Calculated properties

RbPbLuF6 in Pc; DFT-PBE; ρ_calc 5.45 g/cm3; energy above the convex hull of competing phases 28 meV atom⁻¹; cohesive energy (E_coh) 4.84 eV/atom
tin(IV) selenite (Sn(SeO3)2) in P21/c; DFT-PBE; volume per atom 16.1 Å³/atom
Hf2VF10 in Pmmm; r2SCAN+U; calculated E_gap 0.58 eV
Th4Ni3Ir in Pm, no spin; DFT-r2SCAN; volume per atom 22.0 Å³/atom
Al(OH)F2 in I41/amd; r2SCAN+rVV10; volume per atom 11.7 Å³/atom
YMg2Si2 in P42/mnm; DFT-r2SCAN; ρ_calc 3.12 g/cm3; energy above the convex hull of competing phases 122 meV atom⁻¹; cohesive energy (E_coh) 3.74 eV/atom; density of states at the Fermi level 0.37 per eV per atom
BaAgSF in P4/nmm; DFT-HSE06; calculated minimum direct energy gap 2.50 eV; ρ_calc 5.79 g/cm3; energy above the convex hull of competing phases -10 meV atom⁻¹
Mg(HSO4)2 in C2/c; HSE06+D3; heat of formation -1.63 eV/atom
V3O2F4 in C2; r2SCAN+rVV10; magnetization M 0.78 μB/atom
copper aluminum diselenide (CuAlSe2) in P-42c; DFT-r2SCAN; heat of formation -0.75 eV/atom
corundum-type cobalt(III) oxide; PBE+U; ρ_calc 6.30 g/cm3 [lab value: Co2O3 (phase not stated): density 5.18 g/cm³ (given as specific gravity)]
Rb3LaF6 in R3; DFT-r2SCAN; heat of formation -3.50 eV/atom
SrLaFeN2 in P4/nmm; DFT-r2SCAN; site magnetic moment (max.) 2.26 μ_B; magnetization 0.00 T; absolute value of the spin polarization at EF 0.0 %; ferromagnetic stabilization energy relative to the lowest competing magnetic order -20 meV per magnetic atom
RbFeF5 in P4/m; r2SCAN+U; site magnetic moment (max.) 3.26 μ_B; magnetization 0.00 T; ferromagnetic stabilization energy relative to the lowest competing magnetic order -93 meV per magnetic atom
GdMg2Cu3 in P4/mmm; DFT-r2SCAN; bulk modulus 70 GPa
LiHfPtTl in F-43m; DFT-HSE06; calculated E_gap 1.28 eV
Mn2O3(OH) in Pmc21; r2SCAN+U; site magnetic moment (max.) 3.30 μ_B; magnetization 0.00 T; ferromagnetic stabilization energy relative to the lowest competing magnetic order -19 meV per magnetic atom
Fe7O10 in Cm; r2SCAN+U; heat of formation -1.59 eV/atom
TlNbO4 in P2/c; DFT-r2SCAN; volume per atom 12.8 Å³/atom
magnesium hexafluorozirconate (MgZrF6) in Cmcm; the RPA on the volume (on PBEsol's orbitals); V0 (RPA) 17.31 Å³/atom
LiCaPb2 in Fm-3m; DFT-r2SCAN; ρ_calc 7.17 g/cm3; energy above the convex hull of competing phases 38 meV atom⁻¹; cohesive energy (E_coh) 2.77 eV/atom; density of states at the Fermi level 0.44 per eV per atom
Ca2CoVO5 in Ima2; r2SCAN+U; site magnetic moment (max.) 2.44 μ_B; magnetization 0.00 T; ferromagnetic stabilization energy relative to the lowest competing magnetic order -28 meV per magnetic atom
LiCu3HfS4 in P-43m; DFT-HSE06; heat of formation -0.98 eV/atom
Ta3VC4 in Pm-3m, no spin; DFT-r2SCAN; calculated E_gap 0.00 eV